{"formula": "Nb4BaO6", "sg": "No. 123", "case": "geometry optimized at the r²SCAN level", "xc": "r²SCAN + SOC + Boltzmann transport with a constant mean free path", "remark": "the same calculation in r2SCAN missed its lab check", "ordinary R_H (B ∥ a, B → 0, 295 K) [×10⁻¹⁰ m³/C]": -1.39, "low-field ordinary R_H (295 K, H ∥ c) [×10⁻¹⁰ m³/C]": 0.505, "orientationally averaged weak-field ordinary Hall coefficient at 295 K [×10⁻¹⁰ m³/C]": -0.758}
{"formula": "tungsten(IV) telluride", "sg": "No. 31", "case": "r2SCAN-optimized geometry with lattice parameters a < b < c", "xc": "HSE06 + Boltzmann transport with a constant mean free path", "remark": "the same calculation in r2SCAN missed its lab check; without dispersion, so weakly bound layers or chains may lie too far apart; its Fermi surface is small, so slight doping could change this greatly; this method found a gap on its coarse mesh, which may be false; so anisotropic that a polycrystal's value can lie far from the mean", "ordinary R_H (B ∥ a, B → 0, 295 K) [×10⁻¹⁰ m³/C]": -26.6, "ordinary Hall coefficient R_0 at 295 K in a weak field parallel to b (negative for electron-like carriers) [×10⁻¹⁰ m³/C]": -25.6, "low-field ordinary R_H (295 K, H ∥ c) [×10⁻¹⁰ m³/C]": -29.5, "orientationally averaged weak-field ordinary Hall coefficient at 295 K [×10⁻¹⁰ m³/C]": -27.2}
{"formula": "delta′-NbN", "sg": "P63/mmc", "case": "r2SCAN structure", "xc": "r²SCAN + Boltzmann transport with a constant relaxation time", "remark": "this method missed its lab check on Hall coefficients for a constant mean free path; a component's sign depends on the scattering that is assumed", "ordinary R_H (B ∥ a, B → 0, 295 K) [×10⁻¹⁰ m³/C]": 2.96, "low-field ordinary R_H (295 K, H ∥ c) [×10⁻¹⁰ m³/C]": 0.527, "orientationally averaged weak-field ordinary Hall coefficient at 295 K [×10⁻¹⁰ m³/C]": 2.15}
{"formula": "PbHgCa", "sg": "No. 194", "case": "geometry optimized at the r²SCAN level", "xc": "r²SCAN + Boltzmann transport with a constant mean free path", "remark": "this method missed its lab check", "ordinary R_H (B ∥ a, B → 0, 295 K) [×10⁻¹⁰ m³/C]": -2.03, "low-field ordinary R_H (295 K, H ∥ c) [×10⁻¹⁰ m³/C]": -7.15, "orientationally averaged weak-field ordinary Hall coefficient at 295 K [×10⁻¹⁰ m³/C]": -3.73}
{"formula": "Ag2Sc", "sg": "No. 139", "case": "geometry optimized at the r²SCAN level", "xc": "LAK + Boltzmann transport with a constant mean free path", "remark": "the same calculation in r2SCAN missed its lab check; the mean Hall coefficient's sign depends on the scattering that is assumed", "ordinary R_H (B ∥ a, B → 0, 295 K) [×10⁻¹⁰ m³/C]": -1.67, "low-field ordinary R_H (295 K, H ∥ c) [×10⁻¹⁰ m³/C]": 3.24, "orientationally averaged weak-field ordinary Hall coefficient at 295 K [×10⁻¹⁰ m³/C]": -0.031}
{"formula": "InNi2Zr2", "sg": "No. 127", "case": "geometry optimized at the r²SCAN level", "xc": "r²SCAN + Boltzmann transport with a constant relaxation time", "remark": "this method missed its lab check on Hall coefficients for a constant mean free path; so anisotropic that a polycrystal's value can lie far from the mean", "ordinary R_H (B ∥ a, B → 0, 295 K) [×10⁻¹⁰ m³/C]": 3.18, "low-field ordinary R_H (295 K, H ∥ c) [×10⁻¹⁰ m³/C]": 8.98, "orientationally averaged weak-field ordinary Hall coefficient at 295 K [×10⁻¹⁰ m³/C]": 5.11}
{"formula": "NiAs-type PtBi", "sg": "P63/mmc", "case": "r2SCAN structure", "xc": "HSE06 + Boltzmann transport with a constant relaxation time", "remark": "the same calculation in r2SCAN missed its lab check on Hall coefficients for a constant mean free path", "ordinary R_H (B ∥ a, B → 0, 295 K) [×10⁻¹⁰ m³/C]": -0.823, "low-field ordinary R_H (295 K, H ∥ c) [×10⁻¹⁰ m³/C]": -1.03, "orientationally averaged weak-field ordinary Hall coefficient at 295 K [×10⁻¹⁰ m³/C]": -0.892}
{"formula": "Y5Ge4", "sg": "Cmce", "case": "r2SCAN structure, axes b < c < a", "xc": "r²SCAN + SOC + Boltzmann transport with a constant mean free path", "remark": "the same calculation in r2SCAN missed its lab check; so anisotropic that a polycrystal's value can lie far from the mean", "ordinary R_H (B ∥ a, B → 0, 295 K) [×10⁻¹⁰ m³/C]": 13.1, "ordinary Hall coefficient R_0 at 295 K in a weak field parallel to b (negative for electron-like carriers) [×10⁻¹⁰ m³/C]": 6.04, "low-field ordinary R_H (295 K, H ∥ c) [×10⁻¹⁰ m³/C]": 1.07, "orientationally averaged weak-field ordinary Hall coefficient at 295 K [×10⁻¹⁰ m³/C]": 6.74}
{"formula": "Ga4Ti2Zr", "sg": "No. 139", "case": "geometry optimized at the r²SCAN level", "xc": "LAK + Boltzmann transport with a constant mean free path", "remark": "the same calculation in r2SCAN missed its lab check; so anisotropic that a polycrystal's value can lie far from the mean", "ordinary R_H (B ∥ a, B → 0, 295 K) [×10⁻¹⁰ m³/C]": 3.02, "low-field ordinary R_H (295 K, H ∥ c) [×10⁻¹⁰ m³/C]": 1.49, "orientationally averaged weak-field ordinary Hall coefficient at 295 K [×10⁻¹⁰ m³/C]": 2.51}
{"formula": "AlB2-type ZrB2", "sg": "P6/mmm", "case": "r2SCAN structure", "xc": "r²SCAN + Boltzmann transport with a constant mean free path", "remark": "this method missed its lab check", "ordinary R_H (B ∥ a, B → 0, 295 K) [×10⁻¹⁰ m³/C]": -19.2, "low-field ordinary R_H (295 K, H ∥ c) [×10⁻¹⁰ m³/C]": -12.2, "orientationally averaged weak-field ordinary Hall coefficient at 295 K [×10⁻¹⁰ m³/C]": -16.8}
{"formula": "Hg19Cs5", "sg": "No. 87", "case": "geometry optimized at the r²SCAN level", "xc": "PBEsol + Boltzmann transport with a constant relaxation time", "remark": "the same calculation in r2SCAN missed its lab check on Hall coefficients for a constant mean free path", "ordinary R_H (B ∥ a, B → 0, 295 K) [×10⁻¹⁰ m³/C]": -33.6, "low-field ordinary R_H (295 K, H ∥ c) [×10⁻¹⁰ m³/C]": -17.9, "orientationally averaged weak-field ordinary Hall coefficient at 295 K [×10⁻¹⁰ m³/C]": -28.4}
{"formula": "MgGa2", "sg": "P63/mmc", "case": "r2SCAN structure", "xc": "r²SCAN + SOC + Boltzmann transport with a constant relaxation time", "remark": "the same calculation in r2SCAN missed its lab check on Hall coefficients for a constant mean free path", "ordinary R_H (B ∥ a, B → 0, 295 K) [×10⁻¹⁰ m³/C]": -2.92, "low-field ordinary R_H (295 K, H ∥ c) [×10⁻¹⁰ m³/C]": -1.74, "orientationally averaged weak-field ordinary Hall coefficient at 295 K [×10⁻¹⁰ m³/C]": -2.53}
{"formula": "Au2Nb", "sg": "No. 191", "case": "geometry optimized at the r²SCAN level", "xc": "r²SCAN + SOC + Boltzmann transport with a constant mean free path", "remark": "the same calculation in r2SCAN missed its lab check; the lattice has imaginary phonons at 295 K in one or more functionals; a component's sign depends on the scattering that is assumed; so anisotropic that a polycrystal's value can lie far from the mean", "ordinary R_H (B ∥ a, B → 0, 295 K) [×10⁻¹⁰ m³/C]": -0.594, "low-field ordinary R_H (295 K, H ∥ c) [×10⁻¹⁰ m³/C]": 10.5, "orientationally averaged weak-field ordinary Hall coefficient at 295 K [×10⁻¹⁰ m³/C]": 3.10}
{"formula": "AuLaSb2", "sg": "No. 129", "case": "geometry optimized at the r²SCAN level", "xc": "HSE06 + Boltzmann transport with a constant mean free path", "remark": "the same calculation in r2SCAN missed its lab check; without dispersion, so weakly bound layers or chains may lie too far apart; the mean Hall coefficient's sign depends on the scattering that is assumed; so anisotropic that a polycrystal's value can lie far from the mean", "ordinary R_H (B ∥ a, B → 0, 295 K) [×10⁻¹⁰ m³/C]": 2.09, "low-field ordinary R_H (295 K, H ∥ c) [×10⁻¹⁰ m³/C]": 3.53, "orientationally averaged weak-field ordinary Hall coefficient at 295 K [×10⁻¹⁰ m³/C]": 2.57}
{"formula": "Cu6BaAs2", "sg": "No. 123", "case": "geometry optimized at the r²SCAN level", "xc": "r²SCAN + Boltzmann transport with a constant relaxation time", "remark": "this method missed its lab check on Hall coefficients for a constant mean free path", "ordinary R_H (B ∥ a, B → 0, 295 K) [×10⁻¹⁰ m³/C]": 5.14, "low-field ordinary R_H (295 K, H ∥ c) [×10⁻¹⁰ m³/C]": -4.67, "orientationally averaged weak-field ordinary Hall coefficient at 295 K [×10⁻¹⁰ m³/C]": 1.87}
{"formula": "Ni2W3N", "sg": "No. 213", "case": "geometry optimized at the r²SCAN level", "xc": "r²SCAN + SOC + Boltzmann transport with a constant mean free path", "remark": "the same calculation in r2SCAN missed its lab check", "ordinary low-field Hall coefficient R_H at 295 K (negative for electrons) [×10⁻¹⁰ m³/C]": 2.02}
{"formula": "potassium graphite (KC8)", "case": "r2SCAN-optimized geometry with lattice parameters a < b < c", "xc": "LAK + Boltzmann transport with a constant mean free path", "remark": "the same calculation in r2SCAN missed its lab check; a component's sign depends on the scattering that is assumed; so anisotropic that a polycrystal's value can lie far from the mean", "ordinary R_H (B ∥ a, B → 0, 295 K) [×10⁻¹⁰ m³/C]": -11.8, "ordinary Hall coefficient R_0 at 295 K in a weak field parallel to b (negative for electron-like carriers) [×10⁻¹⁰ m³/C]": -0.956, "low-field ordinary R_H (295 K, H ∥ c) [×10⁻¹⁰ m³/C]": 0.073, "orientationally averaged weak-field ordinary Hall coefficient at 295 K [×10⁻¹⁰ m³/C]": -4.24}
{"formula": "Li2CdSn", "sg": "Fm-3m", "case": "r2SCAN structure", "xc": "PBEsol + Boltzmann transport with a constant relaxation time", "remark": "the same calculation in r2SCAN missed its lab check on Hall coefficients for a constant mean free path; the lattice has imaginary phonons at 295 K in one or more functionals; the mean Hall coefficient's sign depends on the scattering that is assumed", "ordinary low-field Hall coefficient R_H at 295 K (negative for electrons) [×10⁻¹⁰ m³/C]": -0.464}
{"formula": "NaCl-type yttrium monosulphide", "case": "geometry optimized at the r²SCAN level", "xc": "r²SCAN + SOC + Boltzmann transport with a constant mean free path", "remark": "the same calculation in r2SCAN missed its lab check", "ordinary low-field Hall coefficient R_H at 295 K (negative for electrons) [×10⁻¹⁰ m³/C]": -2.09}
{"formula": "elemental gallium", "sg": "No. 64", "case": "at the r2SCAN equilibrium geometry, lattice constants ordered a < c < b", "xc": "r²SCAN + SOC + Boltzmann transport with a constant mean free path", "remark": "the same calculation in r2SCAN missed its lab check; a component's sign depends on the scattering that is assumed; so anisotropic that a polycrystal's value can lie far from the mean", "ordinary R_H (B ∥ a, B → 0, 295 K) [×10⁻¹⁰ m³/C]": -1.14, "ordinary Hall coefficient R_0 at 295 K in a weak field parallel to b (negative for electron-like carriers) [×10⁻¹⁰ m³/C]": 2.34, "low-field ordinary R_H (295 K, H ∥ c) [×10⁻¹⁰ m³/C]": -2.26, "orientationally averaged weak-field ordinary Hall coefficient at 295 K [×10⁻¹⁰ m³/C]": -0.352}
{"formula": "Re2SbO6", "sg": "C2/c", "case": "r2SCAN structure, axes b < c < a", "xc": "LAK + Boltzmann transport with a constant relaxation time", "remark": "the same calculation in r2SCAN missed its lab check on Hall coefficients for a constant mean free path; so anisotropic that a polycrystal's value can lie far from the mean; numerically unsure, as it hardly conducts in one direction", "orientationally averaged weak-field ordinary Hall coefficient at 295 K [×10⁻¹⁰ m³/C]": -5.42}
{"formula": "AlNiHf", "sg": "No. 189", "case": "geometry optimized at the r²SCAN level", "xc": "PBEsol + Boltzmann transport with a constant mean free path", "remark": "the same calculation in r2SCAN missed its lab check; so anisotropic that a polycrystal's value can lie far from the mean", "ordinary R_H (B ∥ a, B → 0, 295 K) [×10⁻¹⁰ m³/C]": 1.94, "low-field ordinary R_H (295 K, H ∥ c) [×10⁻¹⁰ m³/C]": 85.4, "orientationally averaged weak-field ordinary Hall coefficient at 295 K [×10⁻¹⁰ m³/C]": 29.8}
{"formula": "PdBaGe3", "sg": "No. 107", "case": "geometry optimized at the r²SCAN level", "xc": "LAK + Boltzmann transport with a constant relaxation time", "remark": "the same calculation in r2SCAN missed its lab check on Hall coefficients for a constant mean free path; the mean Hall coefficient's sign depends on the scattering that is assumed", "ordinary R_H (B ∥ a, B → 0, 295 K) [×10⁻¹⁰ m³/C]": 2.09, "low-field ordinary R_H (295 K, H ∥ c) [×10⁻¹⁰ m³/C]": 2.90, "orientationally averaged weak-field ordinary Hall coefficient at 295 K [×10⁻¹⁰ m³/C]": 2.36}
{"formula": "niobium trisulphide-HP", "case": "relaxed using the r2SCAN functional, b the shortest axis and c the longest", "xc": "r²SCAN + Boltzmann transport with a constant relaxation time", "remark": "this method missed its lab check on Hall coefficients for a constant mean free path; without dispersion, so weakly bound layers or chains may lie too far apart; a component's sign depends on the scattering that is assumed; so anisotropic that a polycrystal's value can lie far from the mean; numerically unsure, as it hardly conducts in one direction", "orientationally averaged weak-field ordinary Hall coefficient at 295 K [×10⁻¹⁰ m³/C]": -32.1}
{"formula": "CoMo3B3", "sg": "No. 63", "case": "r2SCAN-optimized geometry with lattice parameters a < b < c", "xc": "PBEsol + Boltzmann transport with a constant relaxation time", "remark": "the same calculation in r2SCAN missed its lab check on Hall coefficients for a constant mean free path; a component's sign depends on the scattering that is assumed", "ordinary R_H (B ∥ a, B → 0, 295 K) [×10⁻¹⁰ m³/C]": 3.61, "ordinary Hall coefficient R_0 at 295 K in a weak field parallel to b (negative for electron-like carriers) [×10⁻¹⁰ m³/C]": -0.874, "low-field ordinary R_H (295 K, H ∥ c) [×10⁻¹⁰ m³/C]": -5.83, "orientationally averaged weak-field ordinary Hall coefficient at 295 K [×10⁻¹⁰ m³/C]": -1.03}
{"formula": "Cu2HfP2", "sg": "No. 164", "case": "geometry optimized at the r²SCAN level", "xc": "r²SCAN + SOC + Boltzmann transport with a constant relaxation time", "remark": "the same calculation in r2SCAN missed its lab check on Hall coefficients for a constant mean free path; the mean Hall coefficient's sign depends on the scattering that is assumed", "ordinary R_H (B ∥ a, B → 0, 295 K) [×10⁻¹⁰ m³/C]": -6.55, "low-field ordinary R_H (295 K, H ∥ c) [×10⁻¹⁰ m³/C]": 21.7, "orientationally averaged weak-field ordinary Hall coefficient at 295 K [×10⁻¹⁰ m³/C]": 2.88}
{"formula": "Ni2Zn3Si", "sg": "Fd-3m", "case": "r2SCAN structure", "xc": "LAK + Boltzmann transport with a constant mean free path", "remark": "the same calculation in r2SCAN missed its lab check", "ordinary low-field Hall coefficient R_H at 295 K (negative for electrons) [×10⁻¹⁰ m³/C]": 2.20}
{"formula": "In4Rh2Zr5", "sg": "No. 55", "case": "r2SCAN cell and atomic positions, with b > a > c", "xc": "HSE06 + Boltzmann transport with a constant mean free path", "remark": "the same calculation in r2SCAN missed its lab check; so anisotropic that a polycrystal's value can lie far from the mean", "ordinary R_H (B ∥ a, B → 0, 295 K) [×10⁻¹⁰ m³/C]": -12.0, "ordinary Hall coefficient R_0 at 295 K in a weak field parallel to b (negative for electron-like carriers) [×10⁻¹⁰ m³/C]": -7.14, "low-field ordinary R_H (295 K, H ∥ c) [×10⁻¹⁰ m³/C]": -74.1, "orientationally averaged weak-field ordinary Hall coefficient at 295 K [×10⁻¹⁰ m³/C]": -31.1}
{"formula": "Bi4Pt3La3", "sg": "No. 220", "case": "geometry optimized at the r²SCAN level", "xc": "r²SCAN + SOC + Boltzmann transport with a constant relaxation time", "remark": "the same calculation in r2SCAN missed its lab check on Hall coefficients for a constant mean free path; without dispersion, so weakly bound layers or chains may lie too far apart", "ordinary low-field Hall coefficient R_H at 295 K (negative for electrons) [×10⁻¹⁰ m³/C]": 11.1}
{"formula": "Cd3Y", "sg": "No. 63", "case": "r2SCAN cell and atomic positions, with b > a > c", "xc": "r²SCAN + SOC + Boltzmann transport with a constant mean free path", "remark": "the same calculation in r2SCAN missed its lab check; the mean Hall coefficient's sign depends on the scattering that is assumed", "ordinary R_H (B ∥ a, B → 0, 295 K) [×10⁻¹⁰ m³/C]": -0.999, "ordinary Hall coefficient R_0 at 295 K in a weak field parallel to b (negative for electron-like carriers) [×10⁻¹⁰ m³/C]": -0.211, "low-field ordinary R_H (295 K, H ∥ c) [×10⁻¹⁰ m³/C]": 3.98, "orientationally averaged weak-field ordinary Hall coefficient at 295 K [×10⁻¹⁰ m³/C]": 0.923}
{"formula": "ScAgGe", "sg": "P-62m", "case": "r2SCAN structure", "xc": "PBEsol + Boltzmann transport with a constant mean free path", "remark": "the same calculation in r2SCAN missed its lab check; the mean Hall coefficient's sign depends on the scattering that is assumed; so anisotropic that a polycrystal's value can lie far from the mean", "ordinary R_H (B ∥ a, B → 0, 295 K) [×10⁻¹⁰ m³/C]": -26.2, "low-field ordinary R_H (295 K, H ∥ c) [×10⁻¹⁰ m³/C]": 60.1, "orientationally averaged weak-field ordinary Hall coefficient at 295 K [×10⁻¹⁰ m³/C]": 2.55}
{"formula": "Mg3Pt", "sg": "P63/mmc", "case": "r2SCAN structure", "xc": "PBEsol + Boltzmann transport with a constant relaxation time", "remark": "the same calculation in r2SCAN missed its lab check on Hall coefficients for a constant mean free path; a component's sign depends on the scattering that is assumed", "ordinary R_H (B ∥ a, B → 0, 295 K) [×10⁻¹⁰ m³/C]": 0.777, "low-field ordinary R_H (295 K, H ∥ c) [×10⁻¹⁰ m³/C]": 2.25, "orientationally averaged weak-field ordinary Hall coefficient at 295 K [×10⁻¹⁰ m³/C]": 1.27}